| Compound | Symmetry | Method | Result |
|---|---|---|---|
| LaMg3Co | P21/m | r2SCAN meta-GGA | magnitude of e²qQ/h at the Co site 105 MHz; highest zero-field quadrupole resonance frequency of the Co nuclei 22.2 MHz |
| K2TiPoS2 | Cmcm | r²SCAN+rVV10 | magnitude of e²qQ/h at the S site 2.16 MHz; highest zero-field quadrupole resonance frequency of the S nuclei 1.12 MHz |
| CrMn₂Ru₃ | C2/c, monoclinic | r2SCAN meta-GGA | magnitude of e²qQ/h at the Mn site 11.0 MHz; highest zero-field quadrupole resonance frequency of the Mn nuclei 3.17 MHz |
| CsLaTe₄ | P4/nbm, tetragonal | r²SCAN+rVV10 | magnitude of e²qQ/h at the La site 10.0 MHz; highest zero-field quadrupole resonance frequency of the La nuclei 2.15 MHz; V_zz at the Te nucleus 73.8 ×10²¹ V/m²; (V_xx − V_yy)/V_zz at the Te site 0.13 |
| LaMn6Sn4Ge2 | P6/mmm | r2SCAN meta-GGA | magnitude of e²qQ/h at the Mn site 20.7 MHz; highest zero-field quadrupole resonance frequency of the Mn nuclei 6.18 MHz; V_zz at the Ge nucleus -4.74 ×10²¹ V/m²; (V_xx − V_yy)/V_zz at the Ge site 0.00; magnitude of e²qQ/h at the Ge site 22.5 MHz; highest zero-field quadrupole resonance frequency of the Ge nuclei 3.74 MHz |
| CaNPSr₂ | P4/mmm, tetragonal | r2SCAN meta-GGA | magnitude of e²qQ/h at the Ca site 12.6 MHz; highest zero-field quadrupole resonance frequency of the Ca nuclei 2.69 MHz; V_zz at the P nucleus -2.66 ×10²¹ V/m²; (V_xx − V_yy)/V_zz at the P site 0.00; V_zz at the N nucleus 0.42 ×10²¹ V/m²; (V_xx − V_yy)/V_zz at the N site 0.00 |
| Ba2Ir2As2N | P-1 | r2SCAN meta-GGA | magnitude of e²qQ/h at the As site 46.8 MHz; highest zero-field quadrupole resonance frequency of the As nuclei 24.5 MHz; V_zz at the N nucleus 1.22 ×10²¹ V/m²; (V_xx − V_yy)/V_zz at the N site 0.99; magnitude of e²qQ/h at the N site 0.601 MHz; highest zero-field quadrupole resonance frequency of the N nuclei 0.599 MHz |
| K₂O₅Zr₂ | Pnna, orthorhombic | r2SCAN meta-GGA | magnitude of e²qQ/h at the Zr site 19.6 MHz; highest zero-field quadrupole resonance frequency of the Zr nuclei 5.71 MHz |
| Br₆KMn₂Rb | C2/c, monoclinic | r²SCAN+U+rVV10 | magnitude of e²qQ/h at the K site 1.09 MHz; highest zero-field quadrupole resonance frequency of the K nuclei 0.616 MHz; V_zz at the Mn nucleus 3.37 ×10²¹ V/m²; (V_xx − V_yy)/V_zz at the Mn site 0.90; magnitude of e²qQ/h at the Mn site 26.9 MHz; highest zero-field quadrupole resonance frequency of the Mn nuclei 7.23 MHz |
| Ca2MnPt3Ga4 | P-4m2 | r2SCAN meta-GGA | magnitude of e²qQ/h at the Mn site 16.1 MHz; highest zero-field quadrupole resonance frequency of the Mn nuclei 4.82 MHz |
| Ba2GaGeN | P21/m | r²SCAN+rVV10 | magnitude of e²qQ/h at the Ge site 21.0 MHz; highest zero-field quadrupole resonance frequency of the Ge nuclei 3.46 MHz; V_zz at the N nucleus -2.60 ×10²¹ V/m²; (V_xx − V_yy)/V_zz at the N site 0.52; magnitude of e²qQ/h at the N site 1.28 MHz; highest zero-field quadrupole resonance frequency of the N nuclei 1.13 MHz |
| Al₂Ca₆O | C2/m, monoclinic | r2SCAN meta-GGA | magnitude of e²qQ/h at the O site 0.542 MHz; highest zero-field quadrupole resonance frequency of the O nuclei 0.162 MHz |
| La2MgCu4Zn3 | P-4m2 | r2SCAN meta-GGA | magnitude of e²qQ/h at the Mg site 1.79 MHz; highest zero-field quadrupole resonance frequency of the Mg nuclei 0.536 MHz |
| AsBaPt | I4₁md, tetragonal | r²SCAN+rVV10 | magnitude of e²qQ/h at the As site 85.3 MHz; highest zero-field quadrupole resonance frequency of the As nuclei 43.4 MHz |
| La₂Mg₃Zn₂ | C2/m, monoclinic | r2SCAN meta-GGA | magnitude of e²qQ/h at the Zn site 12.3 MHz; highest zero-field quadrupole resonance frequency of the Zn nuclei 3.67 MHz |
| AgGe₂SrZn | I-4m2, tetragonal | r2SCAN meta-GGA | magnitude of e²qQ/h at the Ge site 24.6 MHz; highest zero-field quadrupole resonance frequency of the Ge nuclei 4.06 MHz |
| TlCd2InBr6 | C2/c | r²SCAN+rVV10 | magnitude of e²qQ/h at the In site 37.8 MHz; highest zero-field quadrupole resonance frequency of the In nuclei 6.30 MHz |
| La3IrBr3 | I4132 | r²SCAN+rVV10 | magnitude of e²qQ/h at the Br site 29.1 MHz; highest zero-field quadrupole resonance frequency of the Br nuclei 14.8 MHz |
| LaFe9Al4 | I4/mcm | r2SCAN meta-GGA | magnitude of e²qQ/h at the Al site 6.33 MHz; highest zero-field quadrupole resonance frequency of the Al nuclei 1.90 MHz |
| LaNiRuAs2 | P4/nmm | r2SCAN meta-GGA | magnitude of e²qQ/h at the Ni site 3.43 MHz; highest zero-field quadrupole resonance frequency of the Ni nuclei 1.72 MHz; V_zz at the Ru nucleus -0.48 ×10²¹ V/m²; (V_xx − V_yy)/V_zz at the Ru site 0.00; magnitude of e²qQ/h at the Ru site 5.38 MHz; highest zero-field quadrupole resonance frequency of the Ru nuclei 1.61 MHz |
| ScPd6As | P4/mmm | r2SCAN meta-GGA | magnitude of e²qQ/h at the As site 11.5 MHz; highest zero-field quadrupole resonance frequency of the As nuclei 5.76 MHz |
| BaF₆Ge₂ | C2/c, monoclinic | r2SCAN meta-GGA | magnitude of e²qQ/h at the Ge site 92.6 MHz; highest zero-field quadrupole resonance frequency of the Ge nuclei 15.4 MHz |
| Cl₅KMg₂ | Cmcm, orthorhombic | r2SCAN meta-GGA | magnitude of e²qQ/h at the Mg site 5.49 MHz; highest zero-field quadrupole resonance frequency of the Mg nuclei 1.60 MHz |
| AuMgSr | P-62m, hexagonal | r2SCAN meta-GGA | magnitude of e²qQ/h at the Mg site 4.24 MHz; highest zero-field quadrupole resonance frequency of the Mg nuclei 1.21 MHz |
| Ca2NiPtO6 | P21/c | r²SCAN+U | magnitude of e²qQ/h at the Ni site 5.80 MHz; highest zero-field quadrupole resonance frequency of the Ni nuclei 2.95 MHz |
| Ta2Mn3Os | R-3m | r2SCAN meta-GGA | magnitude of e²qQ/h at the Mn site 19.0 MHz; highest zero-field quadrupole resonance frequency of the Mn nuclei 5.60 MHz |
| C₄H₈Cl₃GaO | P2₁/m, monoclinic | r²SCAN+rVV10 | magnitude of e²qQ/h at the O site 11.6 MHz; highest zero-field quadrupole resonance frequency of the O nuclei 3.31 MHz |
| Ge₄Ir₃La₂Nb | P-4m2, tetragonal | r2SCAN meta-GGA | magnitude of e²qQ/h at the Nb site 26.3 MHz; highest zero-field quadrupole resonance frequency of the Nb nuclei 4.38 MHz |
| BCaGa₂Rh₂ | P4/mmm, tetragonal | r2SCAN meta-GGA | magnitude of e²qQ/h at the B site 1.78 MHz; highest zero-field quadrupole resonance frequency of the B nuclei 0.892 MHz |
| AgCl₃CsRb | P2₁/m, monoclinic | r²SCAN+rVV10 | magnitude of e²qQ/h at the Rb site 5.50 MHz; highest zero-field quadrupole resonance frequency of the Rb nuclei 2.77 MHz; V_zz at the Ag nucleus -3.67 ×10²¹ V/m²; (V_xx − V_yy)/V_zz at the Ag site 0.68 |
| Ca₂IrO₆Ru | C2/m, monoclinic | r2SCAN meta-GGA | magnitude of e²qQ/h at the Ru site 125 MHz; highest zero-field quadrupole resonance frequency of the Ru nuclei 37.2 MHz |
| Ge₂Mg₄Sr | P4₂/mnm, tetragonal | r2SCAN meta-GGA | magnitude of e²qQ/h at the Mg site 3.42 MHz; highest zero-field quadrupole resonance frequency of the Mg nuclei 0.951 MHz; V_zz at the Ge nucleus 5.62 ×10²¹ V/m²; (V_xx − V_yy)/V_zz at the Ge site 0.27; magnitude of e²qQ/h at the Ge site 26.6 MHz; highest zero-field quadrupole resonance frequency of the Ge nuclei 4.41 MHz |